| Crystal | Space group | Case | Method | Remark | Result |
|---|---|---|---|---|---|
| alpha-quartz SiO2 | - | substitutional gold impurity at the silicon site, charge +1, spin 1, about C1 symmetry, nucleus: O with 2 Si at 1.60 to 1.63 Å, 4.17 Å from the atom with the most spin | r²SCAN on HSE06 geometries | in a test radical the isotropic part was over 25% off the all-electron value | isotropic hyperfine interaction with the oxygen-17 nucleus -2.17 MHz; ¹⁷O anisotropic HFCC A_aniso (A∥ = A_iso + 2A_aniso) -4.83 MHz |
| monoclinic HfO2 | P21/c | As on O's site, charge 0, spin 1/2, on the O site with 3 Hf at a mean 2.08 Å, about C1 symmetry, nucleus: O with 3 Hf at 2.06 to 2.14 Å, 3.14 Å from the atom with the most spin | HSE06 | this charge is never the stable one | isotropic hyperfine interaction with the oxygen-17 nucleus -10.2 MHz; ¹⁷O anisotropic HFCC A_aniso (A∥ = A_iso + 2A_aniso) -3.34 MHz; electric quadrupole interaction constant eQV_zz/h of O-17 -0.85 MHz; asymmetry parameter η 0.57; spin density integrated over the atom's Voronoi cell 0.032 electrons; s contribution to the site's PAW-sphere spin magnetisation 0.001 electrons |